DFT results

| crystal | system | method | remark | result |
|---|---|---|---|---|
| amorphous (ZrO<sub>2</sub>)<sub>0.356</sub>(TiO<sub>2</sub>)<sub>0.322</sub>(Al<sub>2</sub>O<sub>3</sub>)<sub>0.149</sub>(HfO<sub>2</sub>)<sub>0.172</sub> | - | r2SCAN+rVV10 | a learned potential made the glass; this method failed its lab check; its conductivities tend to be low | Allen-Feldman thermal conductivity at 300 K 1.03 W/(m K); thermal diffusivity at 300 K 0.404 mm²/s |
| amorphous (In<sub>2</sub>O<sub>3</sub>)<sub>0.471</sub>(ZnO)<sub>0.338</sub>(WO<sub>3</sub>)<sub>0.191</sub> | - | r2SCAN+rVV10 | a learned potential made the glass; this method failed its lab check; its conductivities tend to be low | Allen-Feldman thermal conductivity (600 K) 0.824 W/(m K) |
| amorphous Ti71Ta29 oxide | - | r2SCAN | a learned potential made the glass | static dielectric constant 27.322 |
| amorphous Al54B26Si20 oxide | - | r2SCAN+rVV10 | a learned potential made the glass | harmonic heat capacity (100 K) 0.262 J/(g K); harmonic heat capacity (150 K) 0.428 J/(g K); harmonic heat capacity (200 K) 0.573 J/(g K); harmonic heat capacity (250 K) 0.695 J/(g K); harmonic heat capacity (300 K) 0.797 J/(g K); harmonic heat capacity (400 K) 0.948 J/(g K) |
| amorphous AlN | interstitial Cu, mean over sites | HSE06 | this method missed its lab check in oxides; a learned potential made the glass; often inside a band | vertical level above valence band (charge +1 to +2) -0.42 eV; vertical level below conduction band (charge +1 to +2) 3.96 eV |
| amorphous (La<sub>2</sub>O<sub>3</sub>)<sub>0.368</sub>(PbO)<sub>0.279</sub>(HfO<sub>2</sub>)<sub>0.25</sub>(Bi<sub>2</sub>O<sub>3</sub>)<sub>0.103</sub> | - | r2SCAN+rVV10 | a learned potential made the glass | harmonic heat capacity (500 K) 0.303 J/(g K); harmonic heat capacity (600 K) 0.309 J/(g K) |
| amorphous (HfO<sub>2</sub>)<sub>0.397</sub>(SiO<sub>2</sub>)<sub>0.321</sub>(Al<sub>2</sub>O<sub>3</sub>)<sub>0.141</sub>(Y<sub>2</sub>O<sub>3</sub>)<sub>0.141</sub> | - | r2SCAN with HSE06's shift | a learned potential made the glass | computed Tauc gap 5.907 eV; refractive index at 633 nm 1.849 |
| amorphous Sb33Ge27Te40 | - | r2SCAN with HSE06's shift | a learned potential made the glass | refractive index at 1550 nm 5.259 |
| amorphous (ZnO)<sub>0.608</sub>(In<sub>2</sub>O<sub>3</sub>)<sub>0.17</sub>(SiO<sub>2</sub>)<sub>0.222</sub> | - | r2SCAN+rVV10 | a learned potential made the glass | harmonic heat capacity (100 K) 0.214 J/(g K); harmonic heat capacity (150 K) 0.305 J/(g K); harmonic heat capacity (200 K) 0.375 J/(g K); harmonic heat capacity (250 K) 0.427 J/(g K); harmonic heat capacity (300 K) 0.466 J/(g K); harmonic heat capacity (400 K) 0.518 J/(g K) |
| Co<sub>52</sub>Fe<sub>35</sub>B<sub>13</sub> glass (at.%) | - | r2SCAN | a learned potential made the glass | density 8.079 g/cm³; mean coordination 12.45; mean bond length 2.475 Å; formation energy 0.032 eV/atom |
| amorphous Ge<sub>40</sub>Te<sub>8</sub>Se<sub>52</sub> (at.%) | - | r2SCAN+rVV10 | a learned potential made the glass; this method failed its lab check; its conductivities tend to be low | Allen-Feldman thermal conductivity (600 K) 0.165 W/(m K) |
| amorphous (HfO<sub>2</sub>)<sub>0.844</sub>(Al<sub>2</sub>O<sub>3</sub>)<sub>0.156</sub> | - | r2SCAN+rVV10 | a learned potential made the glass | electronic dielectric constant 4.04; static dielectric constant 16.9 |